Calculated properties

Compound  Symmetry  Functional  Result
Ca3As2  R-3c  r2SCAN+SOC  magnitude of the valence-band spin splitting 0.00 meV; VB spin-splitting coefficient α 0.00 eV Å; conduction band spin-splitting energy 0.00 meV; conduction band spin splitting parameter αc 0.00 eV Å
SrCo2O4  Pmmn  r2SCAN+SOC  magnitude of the valence-band spin splitting 0.00 meV; VB spin-splitting coefficient α 0.00 eV Å; conduction band spin-splitting energy 0.00 meV; conduction band spin splitting parameter αc 0.00 eV Å
Zr(HPO3)2 (zirconium phosphite)  P-3  r2SCAN+SOC  magnitude of the valence-band spin splitting 0.00 meV; VB spin-splitting coefficient α 0.00 eV Å; conduction band spin-splitting energy 0.00 meV; conduction band spin splitting parameter αc 0.00 eV Å
La4As2O4S5  P1  r2SCAN+SOC  magnitude of the valence-band spin splitting 10 meV; conduction band spin-splitting energy 22 meV; conduction band spin splitting parameter αc 0.10 eV Å